Computed values

With DFT-r2SCAN, we obtain for Mg2CuO2Cl2 [I4/mmm] a largest atomic moment of 0.50 μB, a magnetisation of 0.00 T and a lead of parallel spins over the best other order of -89 meV per magnetic atom. Experiment gives AlMnAu2 (Fm-3m) a saturation magnetisation of 0.406 T (low temperature, T to 0 K). With DFT-r2SCAN, we obtain for AlMnAu2 [Cmmm] a largest atomic moment of 4.20 μB, a magnetisation of 0.00 T, a size of the spin polarisation at Fermi level of 0.0 % and a lead of parallel spins over the best other order of -37 meV per magnetic atom. With r2SCAN+rVV10, we obtain for Ni2CsSe2 [I4/mmm] (remark: the magnetic order is undecided) a largest atomic moment of 0.99 μB, a magnetisation of 0.26 T, a size of the spin polarisation at Fermi level of 44 % and a lead of parallel spins over the best other order of 2 meV per magnetic atom. Calculations on CoZn [Fd-3m] with DFT-r2SCAN yield a largest atomic moment of 1.82 μB, a magnetisation of 0.00 T, a size of the spin polarisation at Fermi level of 0.0 % and a lead of parallel spins over the best other order of -20.3 meV per magnetic atom. Calculations on ordered MnI1.5Br0.5 [P3m1] with r2SCAN+rVV10 (remark: the magnetic order is undecided) yield a largest atomic moment of 4.54 μB, a magnetisation of 0.00 T and a lead of parallel spins over the best other order of -2 meV per magnetic atom. With DFT-PBE, we obtain for Co2CeGe2 [I4/mmm] a largest atomic moment of 0.57 μB, a magnetisation of 0.06 T and a size of the spin polarisation at Fermi level of 2 %. Calculations on CuCoO(AsO4) [C2/c] with r2SCAN+U yield a largest atomic moment of 2.81 μB, a magnetisation of 0.00 T and a lead of parallel spins over the best other order of -85.7 meV per magnetic atom. Calculations on LiY4RhSi4 [P21/m] with DFT-r2SCAN yield a largest atomic moment of 0.13 μB, a magnetisation of 0.04 T, a size of the spin polarisation at Fermi level of 2 % and a lead of parallel spins over the best other order of 23 meV per magnetic atom. Calculations on LuGdO3 [R3c] with DFT-r2SCAN yield a largest atomic moment of 6.85 μB, a magnetisation of 0.00 T and a lead of parallel spins over the best other order of -1 meV per magnetic atom. With r2SCAN+U, we obtain for TiFe4MgO8 [C2/m] a largest atomic moment of 3.76 μB, a magnetisation of 0.15 T and a lead of parallel spins over the best other order of -114 meV per magnetic atom. With DFT-r2SCAN, we obtain for MnPd3Te4 [P-3m1] a largest atomic moment of 4.21 μB, a magnetisation of 0.27 T, a size of the spin polarisation at Fermi level of 14 % and a lead of parallel spins over the best other order of 12 meV per magnetic atom. Calculations on Fe2Y8As9 [C2/m] with DFT-r2SCAN yield a largest atomic moment of 2.97 μB, a magnetisation of 0.00 T, a size of the spin polarisation at Fermi level of 0.0 % and a lead of parallel spins over the best other order of -54 meV per magnetic atom.